Relaxed structures from a DFT study of N on B's site at the perfect screw dislocation in BN (F-43m)

They can include metastable forms and reference structures, such as a clean host or a free molecule. Learned potentials proposed many of the starting structures, and made any amorphous part.

The defect in the dipole's cell (B287N289, charge +2, net moment 2 μB), relaxed in r2SCAN:
576
Lattice="13.5706 -12.5353 1.2763 13.1723 12.5353 -1.2763 0 0 10.2107" pbc="T T T"
N 7.884 5.991 -0.603
B 9.376 6.497 -0.477
N 9.375 8.048 -0.456
N 10.879 3.888 -0.351
N 16.785 6.028 -0.356
B 18.263 6.551 -0.431
N 15.318 3.933 -0.272
B 12.355 4.424 -0.309
B 16.784 4.471 -0.327
N 12.346 5.986 -0.333
B 13.82 6.523 -0.309
N 13.814 8.087 -0.283
B 10.855 8.577 -0.339
B 15.283 8.623 -0.277
N 10.848 10.137 -0.251
N 13.876 1.827 -0.154
B 15.329 2.371 -0.191
N 15.266 10.191 -0.198
B 12.307 10.68 -0.168
N 12.476 -0.287 0.031
B 9.519 0.206 0.007
B 25.09 0.228 0.022
B 2.737 0.288 0.025
B 13.919 0.26 -0.017
B 16.922 -1.804 0.188
N 8.155 -0.388 0.246
B 7.032 0.398 0.246
N 2.705 1.854 0.17
N 11.046 -2.398 0.253
B 4.152 2.403 0.253
N 4.158 3.954 0.342
N 9.574 -4.487 0.456
B 19.947 -3.917 0.511
N 19.949 -2.342 0.464
B 8.079 -1.876 0.485
N 7.13 1.86 0.517
B 22.061 2.328 0.468
N 22.005 3.878 0.515
B 5.634 4.477 0.46
B 7.131 6.53 0.605
B 6.574 -3.909 0.764
N 6.575 -2.339 0.81
B 21.428 -1.894 0.77
N 20.487 1.842 0.81
B 8.653 2.336 0.799
N 8.64 3.892 0.767
B 19.007 4.473 0.822
N 10.121 5.972 0.846
N 19.014 6.022 0.796
N 5.089 -4.422 0.864
N 17.533 3.95 0.938
B 10.131 4.414 0.868
B 11.602 6.502 0.922
B 16.038 6.545 0.943
N 11.597 8.062 0.949
N 21.475 -0.35 1.038
N 20.394 0.404 1.019
B 17.529 2.4 1.026
N 13.103 3.909 1
B 14.571 4.448 0.994
N 14.565 6.01 0.967
N 16.033 8.109 0.966
B 13.068 8.6 1.004
B 3.55 -1.807 1.083
N 11.662 1.801 1.081
N 16.082 1.853 1.109
B 13.123 2.345 1.081
N 13.053 10.165 1.085
B 14.51 10.707 1.122
N 25.848 -0.287 1.25
B 16.114 0.29 1.25
N 10.29 -0.316 1.344
N 14.675 -0.258 1.3
N 3.498 -0.232 1.253
N 19.085 -0.181 1.256
B 11.725 0.231 1.265
B 22.9 0.235 1.296
B 0.547 0.259 1.296
B 4.913 0.331 1.337
B 14.712 -1.827 1.432
N 11.861 -10.735 1.478
B 13.322 -10.192 1.476
N 13.254 -2.37 1.469
N 17.702 -2.314 1.548
B 10.303 -1.881 1.527
N 4.903 1.881 1.527
N 13.301 -8.626 1.556
B 14.77 -8.086 1.562
N 14.765 -6.523 1.588
B 11.802 -6.035 1.634
B 16.238 -5.988 1.612
N 11.796 -4.474 1.606
N 16.235 -4.422 1.588
B 13.268 -3.935 1.55
B 17.712 -3.9 1.63
B 19.176 -1.83 1.597
N 22.805 1.778 1.602
B 10.333 -8.125 1.688
N 10.319 -6.568 1.71
N 8.835 -2.42 1.702
B 6.356 2.416 1.708
N 19.212 -6.51 1.759
B 8.828 -3.96 1.775
N 6.387 3.944 1.787
B 7.329 -6.007 1.95
N 20.702 -4.447 1.871
B 21.255 4.437 1.883
N 7.884 5.993 1.949
N 7.331 -4.449 1.956
B 22.2 -3.954 2.048
N 19.761 3.943 2.049
B 7.885 4.439 1.955
N 22.199 -2.404 2.107
B 9.375 6.503 2.074
B 18.263 6.552 2.121
N 9.372 8.057 2.093
B 4.336 -3.9 2.2
B 5.784 -1.8 2.245
N 9.428 1.778 2.234
B 19.734 2.418 2.15
N 10.878 3.889 2.202
B 12.355 4.425 2.244
B 16.784 4.472 2.227
N 12.346 5.987 2.219
N 16.785 6.029 2.196
B 13.82 6.524 2.244
B 10.852 8.581 2.212
N 4.32 -2.326 2.279
B 23.675 -1.877 2.299
N 18.284 1.881 2.309
B 10.901 2.323 2.284
N 15.318 3.933 2.28
N 13.813 8.087 2.269
B 15.283 8.623 2.276
N 10.844 10.14 2.298
N 13.876 1.827 2.398
B 15.33 2.372 2.363
N 15.266 10.191 2.355
B 12.304 10.682 2.384
N 1.299 -0.259 2.531
N 23.665 -0.313 2.489
N 5.701 -0.205 2.526
B 13.92 0.26 2.535
B 18.306 0.339 2.514
N 12.476 -0.286 2.583
N 16.885 -0.23 2.567
B 9.519 0.206 2.559
B 25.099 0.231 2.567
B 2.737 0.288 2.579
N 14.074 -10.708 2.711
B 15.526 -10.164 2.746
B 12.506 -1.854 2.722
B 16.928 -1.804 2.748
N 2.705 1.854 2.723
B 11.11 -10.211 2.828
N 15.516 -8.601 2.828
N 14.014 -4.447 2.837
B 15.485 -3.91 2.831
N 11.046 -2.397 2.806
N 15.47 -2.342 2.75
N 8.155 -0.387 2.798
B 7.032 0.399 2.798
B 4.152 2.404 2.806
N 11.078 -8.648 2.908
B 12.556 -8.111 2.865
B 16.982 -8.062 2.882
N 12.546 -6.548 2.889
N 16.983 -6.504 2.911
B 14.02 -6.011 2.864
B 11.053 -3.958 2.893
N 4.158 3.955 2.895
B 9.575 -6.038 3.032
B 18.462 -5.982 2.987
N 9.574 -4.486 3.009
N 18.461 -4.419 2.965
N 19.942 -2.334 3.009
B 8.079 -1.876 3.037
B 5.634 4.478 3.012
B 19.947 -3.909 3.065
N 7.13 1.86 3.07
B 22.014 2.344 3.057
N 22.012 3.895 3.07
N 8.084 -6.546 3.158
B 7.13 6.533 3.157
B 6.574 -3.908 3.316
B 21.458 -1.859 3.339
N 20.504 1.873 3.336
N 8.64 3.893 3.32
N 19.013 6.026 3.35
N 5.089 -4.421 3.416
N 6.575 -2.338 3.362
B 8.652 2.337 3.352
B 10.13 4.415 3.42
B 19.006 4.478 3.378
N 10.12 5.975 3.397
N 21.529 -0.38 3.528
N 17.531 3.954 3.491
B 14.571 4.449 3.547
N 14.565 6.011 3.52
B 11.601 6.504 3.473
B 16.038 6.546 3.496
N 11.595 8.065 3.501
N 16.033 8.11 3.518
B 3.549 -1.807 3.636
B 20.422 0.4 3.574
N 11.662 1.801 3.634
B 13.122 2.345 3.633
B 17.527 2.404 3.584
N 13.103 3.909 3.552
B 13.066 8.601 3.557
N 13.051 10.166 3.638
N 16.08 1.854 3.661
B 14.508 10.707 3.675
N 14.675 -0.258 3.849
N 25.845 -0.287 3.802
N 3.497 -0.232 3.806
N 19.076 -0.198 3.84
B 11.724 0.231 3.817
B 22.881 0.201 3.822
B 0.544 0.259 3.849
B 16.116 0.29 3.804
N 10.29 -0.316 3.896
B 4.912 0.331 3.89
N 11.863 -10.734 4.029
B 13.321 -10.191 4.03
N 13.254 -2.369 4.021
B 14.711 -1.827 3.984
N 13.301 -8.626 4.109
B 14.77 -8.086 4.114
N 14.764 -6.524 4.141
N 16.233 -4.424 4.141
B 13.268 -3.935 4.103
N 17.692 -2.323 4.1
B 10.303 -1.881 4.079
B 19.159 -1.796 4.135
N 4.903 1.881 4.08
B 10.33 -8.121 4.244
B 11.802 -6.033 4.187
B 16.237 -5.988 4.165
N 11.796 -4.472 4.158
B 17.708 -3.897 4.183
N 22.799 1.78 4.158
N 10.321 -6.563 4.263
N 19.211 -6.509 4.311
B 8.829 -3.959 4.328
N 8.835 -2.419 4.254
B 6.356 2.416 4.261
N 6.387 3.944 4.339
N 20.7 -4.444 4.423
B 21.254 4.443 4.436
B 7.329 -6.004 4.503
N 7.331 -4.447 4.509
B 7.884 4.44 4.507
N 7.883 5.994 4.501
B 22.198 -3.949 4.605
N 19.758 3.949 4.605
B 9.374 6.503 4.627
N 9.373 8.054 4.649
N 22.202 -2.412 4.672
B 19.734 2.417 4.685
N 16.784 6.03 4.75
B 18.263 6.554 4.675
B 4.335 -3.899 4.753
N 4.319 -2.326 4.832
B 5.783 -1.799 4.798
N 9.428 1.779 4.786
B 10.901 2.323 4.836
N 10.878 3.889 4.754
N 15.317 3.934 4.833
B 12.355 4.425 4.796
B 16.784 4.473 4.78
N 12.346 5.988 4.771
B 13.82 6.524 4.796
N 13.813 8.088 4.822
B 10.851 8.582 4.766
B 15.282 8.624 4.828
B 23.668 -1.876 4.856
N 13.875 1.827 4.95
N 18.277 1.882 4.859
B 15.328 2.372 4.915
N 10.844 10.14 4.854
N 15.265 10.191 4.908
B 12.301 10.682 4.938
N 23.656 -0.316 5.042
B 18.291 0.328 5.047
N 1.298 -0.259 5.085
N 12.476 -0.286 5.135
N 5.701 -0.205 5.079
N 16.869 -0.231 5.124
B 9.519 0.206 5.112
B 25.087 0.229 5.121
B 2.736 0.288 5.132
B 13.919 0.26 5.087
N 14.073 -10.708 5.264
B 15.525 -10.164 5.299
N 15.464 -2.344 5.303
B 12.506 -1.854 5.274
B 16.921 -1.805 5.297
N 2.705 1.854 5.276
B 11.096 -10.214 5.383
N 15.515 -8.601 5.38
B 12.553 -8.111 5.418
B 16.982 -8.062 5.435
N 12.545 -6.548 5.441
B 14.019 -6.012 5.416
N 14.012 -4.448 5.39
B 11.053 -3.957 5.445
B 15.482 -3.911 5.383
N 11.046 -2.397 5.358
N 8.155 -0.387 5.351
B 7.032 0.399 5.351
B 4.151 2.403 5.359
N 4.157 3.954 5.448
N 11.077 -8.647 5.461
N 16.983 -6.505 5.463
B 18.462 -5.981 5.539
N 18.459 -4.419 5.517
B 9.575 -6.036 5.585
N 9.574 -4.485 5.561
B 19.944 -3.902 5.615
N 19.941 -2.334 5.562
B 8.079 -1.876 5.59
N 7.13 1.86 5.622
B 22.017 2.337 5.599
N 22.01 3.894 5.622
B 5.634 4.478 5.565
N 8.083 -6.541 5.712
B 7.129 6.534 5.709
B 6.574 -3.907 5.869
N 6.574 -2.338 5.915
B 21.451 -1.858 5.897
N 20.498 1.869 5.885
B 8.652 2.337 5.904
N 8.64 3.892 5.872
B 19.006 4.478 5.928
N 19.012 6.027 5.904
N 5.089 -4.42 5.97
N 17.53 3.954 6.043
B 10.13 4.415 5.972
N 10.12 5.973 5.95
B 11.601 6.504 6.026
B 16.038 6.546 6.048
N 21.517 -0.381 6.137
B 20.41 0.394 6.139
B 17.526 2.402 6.131
N 13.102 3.909 6.105
B 14.571 4.449 6.099
N 14.565 6.011 6.072
N 11.595 8.064 6.054
N 16.033 8.11 6.071
B 13.066 8.601 6.11
B 3.549 -1.807 6.189
N 11.662 1.801 6.186
N 16.077 1.854 6.213
B 13.122 2.345 6.185
N 13.05 10.166 6.191
B 14.507 10.707 6.228
N 10.289 -0.316 6.449
N 14.67 -0.259 6.403
N 25.841 -0.287 6.356
N 3.496 -0.233 6.359
N 19.063 -0.204 6.393
B 11.724 0.231 6.37
B 22.874 0.199 6.378
B 0.541 0.258 6.402
B 4.912 0.331 6.443
B 16.109 0.288 6.354
B 14.708 -1.827 6.536
N 11.858 -10.735 6.583
B 13.317 -10.192 6.582
N 13.252 -2.37 6.574
B 10.302 -1.88 6.632
N 4.903 1.881 6.632
N 13.3 -8.627 6.662
B 14.769 -8.087 6.667
N 14.763 -6.524 6.693
B 11.801 -6.033 6.739
B 16.236 -5.989 6.717
N 11.796 -4.473 6.711
N 16.231 -4.425 6.693
B 13.267 -3.935 6.655
B 17.706 -3.897 6.734
N 17.688 -2.325 6.652
B 19.152 -1.793 6.677
N 22.795 1.781 6.715
B 10.328 -8.122 6.796
N 10.32 -6.563 6.815
N 8.835 -2.419 6.807
B 6.356 2.416 6.813
N 19.211 -6.509 6.864
B 8.828 -3.959 6.881
N 6.387 3.944 6.892
N 20.7 -4.444 6.976
B 21.255 4.439 6.985
B 7.329 -6.003 7.057
N 7.331 -4.446 7.062
B 7.884 4.439 7.06
N 7.884 5.992 7.054
B 22.198 -3.951 7.159
N 22.204 -2.415 7.232
B 19.732 2.411 7.23
N 19.758 3.943 7.157
B 9.375 6.5 7.18
B 18.263 6.552 7.227
N 9.374 8.051 7.203
B 4.335 -3.899 7.306
N 9.428 1.778 7.339
N 10.878 3.888 7.307
B 12.355 4.425 7.349
B 16.784 4.472 7.331
N 12.346 5.987 7.324
N 16.784 6.029 7.303
B 13.82 6.524 7.349
B 10.852 8.579 7.32
N 4.319 -2.326 7.385
B 23.667 -1.878 7.411
B 5.783 -1.8 7.351
N 18.275 1.879 7.409
B 10.901 2.322 7.389
N 15.317 3.934 7.386
N 13.813 8.087 7.375
B 15.283 8.623 7.381
N 10.843 10.139 7.41
N 13.875 1.827 7.503
B 15.328 2.372 7.466
N 15.265 10.191 7.46
B 12.302 10.681 7.492
N 1.296 -0.259 7.638
N 23.652 -0.315 7.602
N 5.701 -0.205 7.631
B 13.917 0.26 7.639
B 18.285 0.324 7.592
N 12.475 -0.287 7.688
N 16.864 -0.233 7.677
B 9.519 0.206 7.665
B 25.085 0.228 7.675
B 2.735 0.288 7.684
N 14.071 -10.709 7.817
B 12.505 -1.854 7.828
B 16.917 -1.805 7.846
N 2.704 1.854 7.828
B 11.095 -10.214 7.934
B 15.524 -10.164 7.851
N 15.515 -8.602 7.933
N 14.012 -4.448 7.943
B 15.481 -3.912 7.936
N 11.046 -2.397 7.911
N 15.463 -2.345 7.856
N 8.155 -0.387 7.904
B 7.032 0.398 7.904
B 4.151 2.403 7.911
N 11.076 -8.647 8.014
B 12.553 -8.112 7.97
B 16.981 -8.062 7.987
N 12.545 -6.549 7.994
N 16.982 -6.505 8.016
B 14.019 -6.012 7.969
B 11.053 -3.958 7.998
N 4.157 3.954 8
B 9.574 -6.037 8.137
B 18.461 -5.981 8.091
N 9.574 -4.485 8.114
N 18.459 -4.42 8.07
N 19.944 -2.337 8.119
B 8.079 -1.876 8.143
B 22.022 2.332 8.142
B 5.634 4.477 8.117
B 19.944 -3.903 8.167
N 7.13 1.86 8.175
N 22.01 3.89 8.174
N 8.083 -6.543 8.265
B 7.13 6.53 8.262
B 6.574 -3.908 8.422
N 20.496 1.854 8.439
N 8.64 3.891 8.425
N 5.089 -4.421 8.523
N 6.574 -2.338 8.468
B 21.451 -1.865 8.453
B 8.652 2.336 8.457
B 10.131 4.413 8.525
B 19.007 4.471 8.478
N 10.121 5.972 8.503
N 19.014 6.022 8.457
N 17.531 3.952 8.596
N 14.565 6.01 8.625
B 11.602 6.502 8.579
B 16.038 6.546 8.601
N 11.597 8.062 8.607
N 16.033 8.109 8.624
B 3.549 -1.807 8.741
N 21.521 -0.394 8.746
B 20.408 0.381 8.707
N 11.662 1.801 8.739
B 13.122 2.345 8.738
B 17.525 2.401 8.678
N 13.102 3.909 8.658
B 14.571 4.448 8.652
B 13.068 8.6 8.662
N 13.053 10.165 8.743
N 16.078 1.853 8.766
B 14.509 10.707 8.78
N 25.838 -0.287 8.911
N 3.497 -0.233 8.911
N 19.06 -0.212 8.941
B 11.724 0.231 8.923
B 22.877 0.192 8.937
B 16.108 0.288 8.905
N 10.29 -0.316 9.002
N 14.671 -0.259 8.957
B 0.541 0.258 8.955
B 4.912 0.33 8.995
N 11.857 -10.734 9.137
B 13.318 -10.192 9.134
N 13.252 -2.37 9.127
B 14.709 -1.827 9.089
N 13.3 -8.627 9.215
B 14.769 -8.087 9.219
N 14.764 -6.524 9.246
N 16.232 -4.426 9.246
B 13.267 -3.935 9.208
N 17.688 -2.327 9.204
B 10.302 -1.881 9.185
B 19.143 -1.792 9.219
N 4.903 1.881 9.185
B 10.329 -8.123 9.347
B 11.801 -6.034 9.292
B 16.237 -5.989 9.269
N 11.796 -4.473 9.264
B 17.706 -3.899 9.285
N 22.796 1.78 9.268
N 10.32 -6.564 9.368
N 19.211 -6.51 9.416
B 8.828 -3.96 9.433
N 8.835 -2.42 9.36
B 6.356 2.415 9.366
N 6.387 3.943 9.444
N 20.702 -4.449 9.53
B 21.256 4.432 9.534
B 7.329 -6.007 9.608
N 7.331 -4.449 9.615
B 7.885 4.438 9.613
B 22.201 -3.963 9.713
N 19.762 3.929 9.713
N 22.204 -2.424 9.786
B 19.728 2.395 9.762
B 4.336 -3.9 9.858
N 4.32 -2.326 9.937
B 5.784 -1.8 9.903
N 9.429 1.778 9.892
B 10.901 2.322 9.942
B 23.67 -1.884 9.968
N 18.278 1.873 9.959
B 18.283 0.324 10.127
N 1.299 -0.259 10.189
N 23.644 -0.314 10.167
N 5.701 -0.205 10.183
N 16.87 -0.234 10.232
N 14.072 -10.709 10.369
B 15.525 -10.164 10.404
N 15.467 -2.344 10.41
B 12.506 -1.854 10.381
B 11.102 -10.214 10.484
N 15.515 -8.601 10.486
B 12.555 -8.111 10.523
B 16.982 -8.062 10.54
N 12.545 -6.549 10.547
B 14.02 -6.011 10.522
N 14.013 -4.448 10.496
B 15.484 -3.911 10.488
N 11.077 -8.648 10.566
N 16.983 -6.505 10.569
B 18.462 -5.983 10.644
N 18.461 -4.42 10.623
B 11.053 -3.958 10.551
B 9.574 -6.04 10.69
N 8.083 -6.549 10.817
